{"formula": "rubidium ozonide (RbO3)", "sg": "P2_1/c, monoclinic", "case": "(010) face, 8.5 Å film", "xc": "PET-MAD-S 1.6 (machine-learned potential)", "surface energy per unit area [J m-2]": 0.17}
{"formula": "TaSe2H", "sg": "R3m, rhombohedral", "case": "sheet, 1 layer", "xc": "HSE12s", "theoretical E_g [eV]": 3.21}
{"formula": "ScHfZr6", "sg": "P-6m2, hexagonal", "case": "W substitutional on Zr (site 1 of 2), 1 in 18", "xc": "PBEsol", "near-Fermi-level density of states (DOS, window half-width ≈ 0.4 eV) [states/eV per atom]": 1.047}
{"formula": "Pb4SSe3", "sg": "C2/m", "case": "(010) surface, 6.4 Å film", "xc": "LDA", "vacuum work function [eV]": 4.46}
{"formula": "fergusonite YNbO4", "sg": "C2/c", "case": "Ag substituting for Y, 1 in 8", "xc": "BLYP", "remark": "doubtful: it includes the strain energy of another functional's geometry", "energy of substitution [eV]": 12.04}
{"formula": "MnFe6Pt3Ni4", "sg": "P4mm, tetragonal", "xc": "PBEsol", "near-Fermi-level density of states (DOS, window half-width ≈ 0.4 eV) [states/eV per atom]": 0.879, "spin polarization near the Fermi level [%]": -33.14, "G_Hill [GPa]": 102.1, "Young's modulus (Voigt–Reuss–Hill average) [GPa]": 263.6, "elastic stiffness c11 [GPa]": 396.4, "elastic stiffness c12 [GPa]": 69.57}
{"formula": "Ru3GaAl2", "sg": "Cmmm, orthorhombic", "xc": "SevenNet-0 (machine-learned potential)", "G_Hill [GPa]": 55.31, "Young's modulus (Voigt–Reuss–Hill average) [GPa]": 149.9, "VRH Poisson's ratio": 0.355, "aggregate compressional wave velocity V_P [km s⁻¹]": 5.349, "v_t (polycrystal) [km s⁻¹]": 2.535, "θ_D from the mean sound velocity [K]": 354.6}
{"formula": "CrPd3Cu3", "sg": "P6_3/m, hexagonal", "case": "(0001) face, 11.0 Å film", "xc": "PBEsol", "remark": "not the ground state", "theoretical E_g [eV]": 0.00}
{"formula": "LaNiO6I", "sg": "P312, trigonal", "case": "(11-20) face, 10.4 Å film", "xc": "HSE12s", "theoretical E_g [eV]": 1.86}
{"formula": "Ba2SrMgO", "sg": "P4/mmm, tetragonal", "case": "Ca substitutional on Ba, 1 in 12", "xc": "r²SCAN+rVV10", "near-Fermi-level density of states (DOS, window half-width ≈ 0.4 eV) [states/eV per atom]": 0.726}
{"formula": "IGZO (InGaZnO4)", "sg": "R3m, rhombohedral", "case": "neutral Ag interstitial, 28-atom cell", "xc": "r²SCAN", "largest host-atom relaxation distance [Å]": 0.167}
{"formula": "CaPt2Ga2", "case": "(100) film, about 8 Å thick (on the ordered crystal's own axes)", "xc": "HSE06", "vacuum work function [eV]": 3.81}